formula; space group; system; theory; remark; theoretical band gap [eV]
In4SSe; C2/m; +2% equibiaxial strain in (001); r²SCAN+SOC; -; 0.00
rubidium cadmium arsenide RbCdAs; P4/nmm; -; vdW-DF3-opt2; doubtful: the gap is so narrow that the bands may be crossed or inverted; 0.02
Ba2ZrGeO6; Fm-3m; -; DD-PBE0; -; 6.16
InGa3P3As; P3m1; -; r²SCAN+rVV10; -; 1.04
cesium gold bromide Cs4AuBr3; Cmmm; -; optB86b-vdW; -; 3.40
intermetallic LiZrPdIn; F-43m; -; PBEsol+SOC; -; 0.63
In2SbAlAs4; R3m; -; HSE06; -; 0.00
intermetallic SrCaRh3Mg; R3m; -; TPSS; -; 0.00
TeAsBr; P6_3mc; -; DD-r²SCANH; -; 1.52
strontium tantalum nitride SrTaN2; R-3m; constrained to the CaTaN2 lattice; HISS; -; 0.00
intermetallic VAu; Pmma; -; HSE06; -; 0.00
vanadium molybdenum carbide VMoC2; R3m; -; HSE06; -; 0.00